Within GGA-PBEsol, LaFeGeH in P4/nmm is found to have a theoretical band gap of 0.00 eV.